Calculated properties

LDA gives CdK₂RbCsAs₂ (R3m, #160) a theoretical lowest direct bandgap of 0.381 eV. PET-OMat-S (machine-learned potential) predicts that Cr2Sn (I4/mmm) (remark: without LO-TO splitting) has a maximum zone-center phonon frequency (no LO-TO splitting) of 296 1/cm. HSE gives Cd₃MgS₂Se₂ (R3m, #160) (at 1.5 GPa) a theoretical bandgap energy of 1.88 eV. r²SCAN predicts that Mg₃BN₃ (P6₃/mmc, #194) (remark: without LO-TO splitting) has a maximum zone-center phonon frequency (no LO-TO splitting) of 1849 1/cm. GGA-PBEsol gives ScAlB2N4 (Pm) a ΔE_f of -1.13 eV per atom. Experimentally, unstrained IrV3 (A15, Pm-3n) has a band gap of 0 eV (a metal, no gap). r²SCAN gives A15 IrV₃ (+3% uniaxial strain along [001], other dimensions held) a theoretical bandgap energy of 0.00 eV. Experimentally, ZrO2 (phase not stated) has an electronic permittivity of 4.8 (from refractive index squared) and a refractive index of 2.05. r²SCAN predicts that ZrO₂ (Pca2₁, #29) has an ε_∞ (isotropic average) of 5.038 and a directionally averaged long-wavelength refractive index of 2.245. EAM (force field) gives CuPd₅ (P4/mmm, #123) a mean atomic volume of 14.3 Å³/atom. MACE-MPA-0 (machine-learned potential) predicts that LaNiPdAs2 (I-4m2) (+0.5% biaxial strain in the (110) plane) has an E_strained − E_unstrained of 0.304 meV per atom and a mean in-plane normal stress in the tension-positive convention of 0.532 GPa. HSE gives ZnCd2O3 (Cc) a theoretical bandgap energy of 1.26 eV. mTASK predicts that AuCa₂As (R3m, #160) has an effective mass of electrons of 0.56 mₑ. rVV10 predicts that NbPt3S6Se2 (P3m1) has a mean atomic volume of 20.4 Å³/atom. LDA predicts that NiGe₃Se₂Te₂ (Cm, #8) has a DOS within ~0.2 eV of E_F of 0.514 states/eV per atom. HSE predicts that Ti₂Hf₂O (P4/mmm, #123) (+1% uniaxial strain along [110]) (remark: without LO-TO splitting) has a maximum zone-center phonon frequency (no LO-TO splitting) of 484 1/cm. As measured, AlAs (sphalerite, F-43m) at ambient pressure has a = 5.662 Å (298 K). As measured, AlAs (zincblende, F-43m) at ambient pressure has a density of 3.76 g/cm³ (calculated from lattice parameter). GGA-PBEsol gives AlAs (at 6 GPa) a unit cell dimension a of 5.548 angstrom, a D_calc of 3.964 g/cm^3, an average nearest-neighbor distance of 2.402 angstrom, a shortest As–neighbor distance in the first coordination shell of 2.402 angstrom, a maximum first-shell As–neighbour separation r_max of 2.402 angstrom and a (V − V_0)/V_0 of -6.882 %. GGA-PBEsol predicts that Bi₂LuO₄Cl (P4/mmm, #123) (on the lattice of SmBi2O4Cl) (remark: without LO-TO splitting) has a maximum zone-center phonon frequency (no LO-TO splitting) of 526 1/cm. GGA-PBEsol gives Zn₃Se₂Te (C222, #21) a D_calc of 6.112 g/cm^3, an average nearest-neighbor distance of 2.515 angstrom, a unit cell dimension a of 4.008 angstrom, a unit cell dimension b of 7.126 angstrom, a cell parameter along the c axis of 9.163 angstrom and a mean first-shell distance at the Zn site of 2.548 angstrom. When Si0.5Ge0.5 (alloy, amorphous) is measured, the optical gap is 1.43 eV (film, hydrogenated a-Si,Ge:H, about 50 at.% Ge, magnetron sputtered, Tauc plot). GLLB-SC gives zinc-blende Si₀.₅Ge₀.₅ (F4̄3m, #216) (at 4.5 GPa) a theoretical bandgap energy of 0.83 eV. r²SCAN gives AlSc₂N₃ (P3̄m1, #164) (-1.5% biaxial strain in the (0001) plane) an E_strained − E_unstrained of 8.664 meV per atom and a mean in-plane normal stress in the tension-positive convention of -8.765 GPa. GGA-PBEsol predicts that GaIn₂Te₂Se (P3̄m1, #164) has a ΔE_f of -0.31 eV per atom. GGA-PBEsol predicts that InGeSb₂ (R3̄m, #166) (remark: without LO-TO splitting) has a maximum zone-center phonon frequency (no LO-TO splitting) of 135 1/cm. HSE predicts that AuScSe₂ (R3̄m, #166) has a mean atomic volume of 26.4 Å³/atom. GGA-PBEsol gives B19 PtNb (+0.8% uniaxial strain along [001]) a lowest optical phonon frequency at Γ (imaginary shown as negative) of 92.77 1/cm. r2SCAN+rVV10 predicts that Ga₅InP₃Sb₃ (P3m1, #156) (remark: doubtful: it includes the strain energy of another functional's geometry) has a ΔE_f of -0.22 eV per atom. GFN1-xTB (tight binding) predicts that ordered Al₀.₈Ga₀.₂As (Imm2, #44) has a bulk modulus of 65 GPa. r²SCAN predicts that BiY₂O₂ (I4/mmm, #139) (+2.4% biaxial strain in the (100) plane) has a DOS within ~0.2 eV of E_F of 0.121 states/eV per atom and a mean in-plane normal stress in the tension-positive convention of 2.538 GPa. HSE gives Zn₂Hg₂S₃Te (P3m1, #156) a theoretical bandgap energy of 0.00 eV. HSE gives Pb2Se3S (R-3m) a ΔE_f of 0.00 eV per atom. GGA-PBEsol gives Sr₂NF (Fd3̄m, #227) a bulk modulus of 62 GPa. LDA predicts that Mo₂W₃NbC₃ (P3m1, #156) (remark: doubtful: it includes the strain energy of another functional's geometry) has a ΔE_f of -0.16 eV per atom. vdW-DF3-opt1 gives BaMgAsBr (P4/nmm) (+2% biaxial strain in the (110) plane) a mean atomic volume of 29.3 Å³/atom. HSE predicts that TiSiC2 (P-4m2) has a theoretical bandgap energy of 1.64 eV.